Compound, Space group, System, Theory, Result, observed
CdSb2Si, P-4m2, -, r2SCAN+rVV10, mass density 5.30 g cm⁻³; atomisation energy per atom 2.82 eV/atom; Fermi-level density of states 0.095 per eV per atom, -
Ti6Nb2CN7, R-3m, -, r2SCAN, mass density 6.12 g cm⁻³; decomposition energy (negative if stable) 35 meV/atom; atomisation energy per atom 6.80 eV/atom; Fermi-level density of states 0.41 per eV per atom, -
LiSr4CeCd4P7, R3m, temperature: 300, Boltzmann equation in the hybrid HSE06, "HSE06 lattice thermal conductivity κ_lat at 300 K, averaged over x, y and z 2.95 W m⁻¹ K⁻¹; lowest principal lattice thermal conductivity (LTC) at 300 K from an HSE06 phonon BTE calculation 1.90 W m⁻¹ K⁻¹; κL,max/κL,min at 300 K (HSE06, BTE) 1.83; average phonon linewidth-to-frequency ratio at 300 K from the Boltzmann transport equation with HSE06 1.91 %; wave-like tunneling fraction of κL at 300 K from the Boltzmann transport equation with HSE06 5.52 %", -
Ga4GeSb2Se, I-42m, -, r2SCAN+rVV10, net magnetization 0.0 μ_B/atom, -
NaLaSn3Te5 (sodium lanthanum tin telluride), R3m, -, HSE06+D3, net magnetization 0.0 μ_B/atom, -
MoI3 (molybdenum iodide), Pmmn, -, r2SCAN+rVV10 with independent particles and HSE06's gap, spread in the absorption edge across light polarizations 0.12 eV; independent-particle electronic dielectric constant 6.00; maximum theoretical power conversion efficiency (PCE) of a solar absorber layer 30 nm thick 4.7 %; optical absorption coefficient α at 589 nm 0.00 per μm, -
ReSSe, C2/c, -, vdW-DF-cx, mean atomic volume 20 Å³/atom, -
Cs2LiBiO3 (cesium lithium bismuth oxide), P21/m, -, r2SCAN, "κL along a at 300 K (BTE, r2SCAN) 0.57 W m⁻¹ K⁻¹; b-axis κl at T = 300 K obtained by solving the BTE with the r²SCAN functional 1.17 W m⁻¹ K⁻¹; lattice contribution to the c-axis thermal conductivity at 300 K from Boltzmann transport theory at the r2SCAN level 0.65 W m⁻¹ K⁻¹; phonon mean free path at which the normalized cumulative κL reaches 0.5 (BTE with r2SCAN, T = 300 K) 8.4 nm; average lattice thermal conductivity κL at 300 K without isotope scattering (Boltzmann transport equation, r2SCAN) 0.79 W m⁻¹ K⁻¹; proportion of heat-carrying phonon scattering due to four-phonon interactions in an r2SCAN BTE calculation at 300 K 19.0 %", -
As2GaGeNaSi2, R3m, temperature: 300, "Boltzmann equation in PET-MAD, on a structure that the potential relaxed and DFT didn't", "directionally averaged lattice contribution to the thermal conductivity at 300 K (MLFF + BTE) 7.80 W m⁻¹ K⁻¹; largest principal value of the lattice thermal conductivity tensor at 300 K (machine learning interatomic potential, phonon BTE) 10.87 W m⁻¹ K⁻¹; smallest eigenvalue of κ_lat (ML potential, phonon BTE, T = 300 K) 1.66 W m⁻¹ K⁻¹; max/min LTC anisotropy at 300 K (MLIP-BTE) 6.56; Tr(κL)/3 of the isotope-pure crystal at 300 K from the phonon Boltzmann equation with an ML interatomic potential 8.02 W m⁻¹ K⁻¹; average phonon linewidth-to-frequency ratio at 300 K from the Boltzmann transport equation with a machine-learned interatomic potential 1.05 %", -
LiZnInAsP, Pmm2, -, DD-r2SCANH with spin-orbit coupling, theoretical energy gap 1.2 eV, -
ScV2MoC3H, R3m, (01-18) surface, r2SCAN, E_surf 1.8 J m-2, -
Ca2LaY5Te8 (calcium lanthanum yttrium telluride), R-3m, -, r2SCAN+rVV10, "ratio of the second-largest to the largest principal plasma energy 1; solar absorptivity of a planar surface 56 %; T_vis (daylight, 200 nm thick film) 3 %; −Re(ε)/Im(ε) at a wavelength of 555 nm 0.00; power reflection coefficient at 555 nm 12 %; reflectance contrast between polarisations at 555 nm 7 points", -
InPb4Bi, Amm2, (001) surface, r2SCAN, E_surf 0.3 J m-2, -
AgMgGaSe3 (silver magnesium gallium selenide), Cm, -, HSEsol, mean atomic volume 25 Å³/atom, -
SnBi8Se, Imm2, -, r2SCAN+rVV10, K0 35 GPa, -
In2SnTe (indium tin telluride), I-42d, -, r2SCAN+rVV10, formation energy per atom -0.2 eV/atom, -
HgCd2ZnSe4 (mercury cadmium zinc selenide), Pmn21, temperature: 300, r2SCAN+rVV10, lattice contribution to the c-axis thermal conductivity at 300 K from Boltzmann transport theory at the r2SCAN level 1.20 W m⁻¹ K⁻¹, -
GaN, R3m, -, HSE06, theoretical minimum direct band gap 3.13 eV, "GaN (wurtzite, P63mc): band gap 3.3 eV"
As2MoTe2, P3m1, -, r2SCAN+rVV10, mean atomic volume 26 Å³/atom, -
GdMgRuB6, Pmma, -, r2SCAN, "phonon mean free path at which the normalized cumulative κL reaches 0.5 (BTE with r2SCAN, T = 300 K) 139.2 nm; proportion of heat-carrying phonon scattering due to four-phonon interactions in an r2SCAN BTE calculation at 300 K 1.7 %; r2SCAN isotope effect P = (κ_pure − κ_nat)/κ_nat on the lattice thermal conductivity at 300 K 14.8 %", -
palladinite (OPd), -, -, r2SCAN, shear modulus 36 GPa; modulus of elasticity 102 GPa, -
Pt7Hf6SnS28, R-3, -, "MPB, on r2SCAN+rVV10 with the gap of HSE06", minimum center-to-center spacing of two waveguides at a wavelength of 1310 nm 915 nm, -
Y2PtO5 (yttrium platinum oxide), C2/m, -, PBEsol, net magnetization 0.0 μ_B/atom, -
Ni-In-Ga compound Ni9In7Ga2, P-62m, -, r2SCAN, phonon-limited electrical resistivity at 300 K in the lowest-resistivity direction 3.64 micro-ohm cm, -